Calculated properties

S on the Sc sublattice at the Σ5 (310)[001] symmetric tilt GB of Cu3Au-type Al3Sc, solute at the most compressed Sc site of the GB, 1 atom per 1.06 nm²
functional: r2SCAN
remark: not checked against measurements; the solute relaxes over 1 Å off that site
energy of the segregated solute minus that of the solute on a substitutional site in bulk Al3Sc: -0.07 eV

Si(100)-p(2×2) (clean, buckled dimers), surface Si atom (bonded to 3 Si, and to O of the adsorbate; 0.4 Å below the adsorbate-free surface's top heavy atom) beside intact adsorbed SiMe3(OH), surface coverage 0.85 nm⁻²
functional: r2SCAN+rVV10
remark: at best metastable, as a reacted form is lower
lower end of the Si–Si bond-length range: 2.36 Å
Si-Si bond length (max): 2.42 Å
surface–adsorbate Si–O bond length: 1.86 Å

B–N bond cleavage in adsorbed BN on Ir(111), leaving B* and N*
functional: harmonic transition-state theory on RPBE//rev-vdW-DF2
base-10 logarithm of the forward reaction rate constant in s⁻¹ at 200 °C: 1.7
base-10 logarithm of the forward reaction rate constant in s⁻¹ at 300 °C: 3.7
base-10 logarithm of the forward reaction rate constant in s⁻¹ at 400 °C: 5.0
log₁₀(k_−1/s⁻¹), reverse step, per site with θ = 1 for each reacting adsorbate, T = 300 °C: 0.9

monoclinic Ga1 In1 O4 Zn1 (P2/m, monoclinic), O self-interstitial (O_{i}), ordered cation arrangement, net magnetization 1 μB (q = -1), 0 μB (q = -2)
functional: HSE06
remark: one charge is never the lowest (negative U); other motions may carry the capture; such barriers missed their lab check, and real ones can be far lower
nonradiative hole capture barrier in the Marcus approximation, charge state -2 before capture: 0.09 eV

anatase TiO2 supercell of 8 formula units with 2 Ti replaced by In and 2 H added interstitially, relaxed to zero stress, lowest-energy configuration sampled, SG P1
functional: r2SCAN+rVV10
remark: not checked against measurements
ECoN(In): 5.8
Δr_max(In) from the ideal site: 0.14 Å
Δr_max(O) from the ideal site: 0.98 Å
mean bond distance around H: 0.996 Å
minimum bond length around H: 0.996 Å
ECoN(H): 1

surface reaction cyclo[CH2CH2CH2CH2CH2CH](ads) → cyclo[CH2CH2CH2CH2CHCH](ads) + H(ads) on Ni(111)
functional: rev-vdW-DF2
remark: not checked against measurements
reaction energy at infinite separation of the adsorbed species: -0.35 eV

surface reaction CH(ads) + O(ads) → OH(ads) + C(ads) on Rh(111)
functional: rev-vdW-DF2
remark: this method missed its lab check
Ea relative to separately adsorbed reactants: 1.85 eV

Al1 N1, Sr-for-Al substitution (SrAl), charge state -1, free-carrier scattering neglected, defect concentration 1 × 10²⁰ cm⁻³
functional: r2SCAN + T-matrix and Boltzmann transport
remark: this method missed its lab check on dopants that give free carriers; the defect's scattering is probably a little low
300 K lattice thermal conductivity k⊥c: 115 W/mK
κph(300 K) along c: 115 W/mK

substitutional nitrogen at the O site in the 180° polarization domain wall lying on (010) in Pca2_1 Hf0.5Zr0.5O2, X2^- mode keeps its sign across the DW, polar layers unshifted, [001] layered cation ordering, q = -1, O_3c site at (0.25, 0.75, 0.25) in the nonpolar reference cell, 1 defect/53 Å² of DW, DW motion by O shifts inside the cation tetrahedra
functional: LDA on r2SCAN+rVV10 geometries
remark: not checked against measurements
domain-wall propagation barrier in the absence of the defect, at equal wall area: 0.080 eV

disordered RuO2 on Ru(0001) with an OH density of 3.8 nm⁻² (ruthenium native-oxide model), reaction O-H* + Ru(tmm)(CO)3 → O-Ru(CO)3(tmm·H)* (Ru(tmm)(CO)3 = tricarbonyl(trimethylenemethane)ruthenium) at a full inhibitor layer of bis(dimethylamino)dimethylsilane (bound by SiMe2(NMe2)2 + H* → SiC4H12N* + C2H7N; 1.9 per nm²), less one molecule per cell,, supercell area of 1.57 nm²
functional: optB88-vdW//r2SCAN+rVV10
remark: not checked against measurements; its electronic state is in doubt; one patch of a glass that a learned potential made; other bonds change too
ΔEr for forming the adsorbed products from the non-interacting reactants: -1.11 eV

pristine Ru(0001), ethanethiol adsorbed, cell footprint 1.01 nm², gas pressure set to 10 Pa
functional: transition-state theory on r2SCAN+rVV10
log10 of the equilibrium fractional coverage by the intact molecule at 250 °C, ignoring reactions: 0.0

MoSi2 (I4/mmm), stacking fault on (110), with a shift of 1/4[1-11], under 2% tensile biaxial strain in the plane
functional: RPBE on r2SCAN geometries
remark: the same calculation in r2SCAN missed its lab check
fault energy per unit area: 182 mJ/m²

perovskite polymorph of KNbO3, film orientation: (001), biaxial strain: 0%, SG: R3m, axes: pseudocubic, a ≤ b
functional: r2SCAN+rVV10
remark: this method missed its lab check; the cell is polar, so this may be a frozen ferroelectric's response; r2SCAN+rVV10 missed a lab check of how strain shifts anatase's soft mode
frequency of the soft mode polarized along a: 209 cm^-1
soft-mode frequency (E ∥ b): 209 cm^-1
frequency of the c-polarised soft phonon: 211 cm^-1
proportion of the ionic dielectric response along a arising from the soft phonon: 0.54
soft-mode dielectric strength normalised to the sum over all polar phonons (E ∥ b): 0.54
relative contribution of the soft mode to the lattice dielectric constant along c: 0.71

bond-breaking step MoO2Br2* → MoO2Br* + bromine adatom on molybdenum (110) with a preadsorbed C2H5 density of 3.6 nm⁻², A = 1.12 nm²
functional: harmonic transition-state theory on optB88-vdW//rev-vdW-DF2
remark: the same calculation in rev-vdW-DF2 missed its lab check on clean surfaces' barriers; the barrier may be too high, as the path starts above the reactants' lowest state; the saddle has no imaginary mode on a rigid slab; the layer rearranges into a higher form than its reference, and a lower one may exist; may be too fast, as any rise to the separated fragments isn't counted
log10 of the reactive uptake coefficient at 300 °C, excluding site blocking by the layer: 0.0

dissociation of adsorbed Al(C2H5)3 into adsorbed Al(C2H5)2 and C2H5 on Al-terminated RuAl(100) with 22.3 preadsorbed Ru atoms per nm², A = 1.07 nm²
functional: optB88-vdW//rev-vdW-DF2
remark: the same calculation in rev-vdW-DF2 missed its lab check on clean surfaces' barriers; the program warned about an electronic state; the layer is metastable; no saddle, as the path falls straight to the products; a reactant or product has no intact minimum; further bonds break past the saddle
highest energy on the proposed pathway, relative to the vapour-phase reactant: -4.08 eV

native copper oxide modeled as Cu2O(100) with 5.6 bridging OH nm⁻², H2 adsorbed on a full inhibitor layer of acetylacetone (enol) (bound by Hacac + OH* → C5H7O2* + H2O; 2.8 per nm²), cell footprint 1.43 nm², gas pressure set to 10 Pa
functional: transition-state theory on HSE06-D3(BJ)//r2SCAN+rVV10
remark: r2SCAN+rVV10 missed its lab check on layers' densities and losses
log10 of the equilibrium fractional coverage by the intact molecule at 250 °C, ignoring reactions: -7.3

pristine W(110), reaction HfI4 → HfI3* + I* at a full inhibitor layer of bis(dimethylamino)dimethylsilane (bound by SiMe2(NMe2)2 → SiC4H12N* + C2H6N*; 1.3 per nm²), less one molecule per cell,, cell footprint 1.48 nm², gas pressure set to 10 Pa
functional: transition-state theory on r2SCAN+rVV10
remark: not checked against measurements; with estimated vibrations
log10 of the pre-exponential factor for the reaction from the adsorbed state in s⁻¹ at 250 °C: 13.1
log10 of the surface reaction rate constant relative to the adsorbed state, k in s⁻¹, T = 250 °C: 13.0

gas-phase dissociative ionization e⁻ + Ge(SiMe3)Cl3 → GeCl3⁺ + SiMe3 + 2 e⁻
functional: PBE0-D3(BJ)//ωB97X-D3(BJ)
remark: not checked against measurements
minimum energy thermochemically required for the reaction at 0 K: 11.85 eV

baddeleyite-type HfO2, Ru interstitial (Ru_{i}), charge +2, spin 1, about Ci symmetry, nucleus: O with 4 Hf at 2.18 to 2.29 Å, 2.64 Å from the atom with the most spin, mean of 2 alike
functional: r2SCAN on HSE06 geometries
remark: the ground state is unsure
N↑ − N↓ in the atom's Voronoi cell: 0.072 electrons

amorphous Ga2O3, O atom (bonded to 3 Ga; 3.60 Å from the defect) at an O vacancy holding two H (charge +2; as one H on metal and a hydroxyl; the missing O was bonded to 3 Ga; nearest metals Ga at 1.8 Å, Ga at 1.8 Å, Ga at 2.6 Å, Ga at 3.1 Å and Ga at 3.5 Å)
functional: HSE06 on r2SCAN geometries
remark: such values missed their lab check; a learned potential made the glass
C_Q(¹⁷O): 6.20 MHz

O1 Zn1, Mg-vacancy pair (MgZn–VZn), charge -2, atom: Zn with 4 O at 1.88 to 2.05 Å, 3.2 Å from the defect
functional: r2SCAN
Zn Bader charge q (ground state): 1.27 e
defect-induced change in the Bader charge on zinc: 0.00 e

bare Co(0001), reaction MoOF4 → MoF4* + O*, 0.84 nm² cell
functional: optB88-vdW//r2SCAN+rVV10
remark: not checked against measurements; a structure isn't fully relaxed
ΔEr for forming the adsorbed products from the non-interacting reactants: -1.23 eV

the gas-phase dissociation [AlF3]2 → AlF3 + AlF3
functional: CCSD(T)//ωB97X-D3(BJ)
remark: not checked against measurements
D_0: 2.13 eV

amorphous phase of In-Ga-Zn-O with 3:1:1 cation stoichiometry, O atom (bonded to 2 In, 1 Ga and 1 Zn; to 2 In and 1 Zn without the defect; 1.64 Å from the defect) at an O vacancy holding one H (charge -1; as H on metal; the missing O was bonded to 2 In and 1 Zn; nearest metals Ga at 1.1 Å, Zn at 1.8 Å, Zn at 2.0 Å, In at 3.3 Å and Zn at 3.4 Å)
functional: LAK on r2SCAN geometries
remark: such values missed their lab check; a learned potential made the glass; it may ionize in a larger cell; metals trap two of the electrons, and in HSE06 such forms are almost never as stable as charge +1
C_Q(¹⁷O): -2.63 MHz

layer of Co adatoms on the Si-terminated (111) surface of CoSi2, A = 1.12 nm²
functional: rev-vdW-DF2
remark: the surface itself rearranges
surface work function at 23.3 adsorbates/nm²: 4.91 eV
mean atoms-in-molecules (Bader) net charge per adsorbate at 23.3 per square nanometre: -0.13 e

a free-standing (101) film of 6 cation layers cut from polar orthorhombic (Pca21) ZrO2, polar axis c, bare
functional: r2SCAN+rVV10
remark: not checked against measurements; includes the effect of the field from its faces' net charge; it may have no barrier to the lower form; only metastable
excess stress per surface in the direction of the 5.06 Å cell edge (positive values tensile): -2.86 N/m
surface excess stress per side of the slab, at right angles to the 5.06 Å cell axis (negative if compressive): 2.50 N/m
magnitude of the excess stress σxy per face (x along the 5.06 Å cell edge): 0.02 N/m

amorphous phase of In-Ga-Zn-O with 1:3:6 cation stoichiometry, Ga atom (bonded to 4 O at 1.78 to 1.88 Å), defect-free, melt-quenched sample 2
functional: r2SCAN
remark: such values missed their lab check; a learned potential made the glass
⁷¹Ga quadrupolar coupling constant C_Q: -19.3 MHz
electric-field-gradient (EFG) asymmetry η: 0.56

amorphous phase of In-Ga-Zn-O with 2:1:2 cation stoichiometry, In atom (neighbours O at 2.13, 2.16, 2.19, 2.25, 2.26 and 2.38 Å; nearest metal Zn at 3.10 Å; 4.49 Å from the defect) at an O vacancy (charge +1; the missing O was bonded to 2 In, 1 Ga and 1 Zn; nearest metals Ga at 1.8 Å, Zn at 1.9 Å, In at 2.7 Å, In at 2.8 Å and Zn at 3.3 Å)
functional: r2SCAN
remark: a learned potential made the glass; this form is never the stable one in HSE06
integrated s spin density within the atom's PAW sphere: 0.003 electrons
p component of the local spin magnetization in the PAW sphere: 0.001 electrons
atomic d spin population ρd within the PAW radius: 0.001 electrons

amorphous phase of In-Ga-Zn-O with 3:1:2 cation stoichiometry, O atom (bonded to 1 In and 2 Zn; to 2 In and 2 Zn without the defect; 2.65 Å from the defect) at an O vacancy (charge +2; the missing O was bonded to 3 In and 1 Zn; nearest metals Zn at 1.9 Å, In at 2.3 Å, In at 2.4 Å, In at 2.6 Å and In at 3.4 Å)
functional: r2SCAN
remark: not checked against measurements; a learned potential made the glass; includes a lasting rearrangement of the glass; without the cell's charged background, about 0.2 eV higher per unit of positive charge; with the core hole its sign may differ
O 1s XPS binding energy shift (initial-state approximation) referenced to the mean of all O sites in the defect-free film: -0.27 eV
initial-state O 1s core-level binding energy shift relative to the same atom in the defect-free structure: -0.35 eV

SiHN(C(CH3)(NCH3))(CH3)* → SiN(C(CH3)(NCH3))(CH3)* + H* on the Si-terminated NiSi2(111) surface
functional: optB88-vdW//rev-vdW-DF2
remark: the same calculation in rev-vdW-DF2 missed its lab check
forward barrier Ea,fwd, referenced to the adsorbed reactant: 0.51 eV

tantalum-doped SnO2 (space group P42/mnm) with 6.25% of the tin substituted (1.7×10²¹ dopant atoms/cm³), non-SOC calculation, ordered array of neutral impurities, host at its undoped r2SCAN lattice constants
functional: LAK on r2SCAN geometries
remark: not checked against measurements; dopant states pin the Fermi level, so the carrier count is an estimate
impurity potential seen by electrons 1.90 eV from EC at a crystal momentum transfer of 0.82 Å⁻¹ (rms matrix element × V_cell): 37 eV Å³

gas-phase reaction TiCl4 + H2O → TiCl3(OH) + HCl
functional: r2SCAN-D4//PBE0-D3(BJ)
remark: not checked against measurements
heat of reaction at 298 K (ΔH, negative if exothermic): 11.7 kJ mol⁻¹